SrCdIn2Sn (space group I4mm, No. 107) was studied in PBEsol, where its density of states within about 0.2 eV of the Fermi level equals 0.297 states/eV per atom, its Drude plasma energy (mean over directions) equals 3.531 eV, its Drude plasma energy (in the basal plane) equals 3.916 eV, its Drude plasma energy (along c) equals 2.596 eV, its resistivity times mean free path, ρλ (mean over directions) equals 30.61 10⁻¹⁶ Ω m² and its resistivity times mean free path, ρλ (in the basal plane) equals 25.69 10⁻¹⁶ Ω m².
LiMgPtAs (space group F-43m) was studied in r²SCAN, where its density of states within about 0.2 eV of the Fermi level equals 0.129 states/eV per atom, its shear modulus (Hill average) equals 25.71 GPa, its Young's modulus (Hill average) equals 71.02 GPa, its elastic constant C11 equals 108.6 GPa, its elastic constant C12 equals 95.42 GPa and its elastic constant C44 equals 57.86 GPa.
Au2CrO2 (space group P-3m1, No. 164) was studied in r2SCAN+rVV10 (remark: doubtful), where its density of states within about 0.2 eV of the Fermi level equals 0.363 states/eV per atom.
Within MS-B86bl, TiW (space group Cmmm, No. 65) is found to have a density of states within about 0.2 eV of the Fermi level of 1.342 states/eV per atom and a mean Fermi velocity of 4.176 10⁵ m/s.
Within r²SCAN, AuIn (space group P6_3/mmc, No. 194) is found to have a density of states within about 0.2 eV of the Fermi level of 0.402 states/eV per atom, a mean Fermi velocity of 10.80 10⁵ m/s, a Drude plasma energy (mean over directions) of 7.906 eV, a Drude plasma energy (in the basal plane) of 8.091 eV, a Drude plasma energy (along c) of 7.521 eV and a resistivity times mean free path, ρλ (mean over directions) of 9.408 10⁻¹⁶ Ω m².
Within HSE06, Ta2WNbC4 (space group Cmmm, No. 65) is found to have a density of states within about 0.2 eV of the Fermi level of 0.299 states/eV per atom.
Within r²SCAN, Pt2AuZn3 (space group P4/mmm, No. 123) (external pressure of 1.5 GPa) is found to have a density of states within about 0.2 eV of the Fermi level of 0.247 states/eV per atom.
Within LDA (VWN)+SOC, ZnMoPt6 (space group P4/mmm, No. 123) (at the lattice parameters of MgMoPt6) is found to have a density of states within about 0.2 eV of the Fermi level of 0.667 states/eV per atom.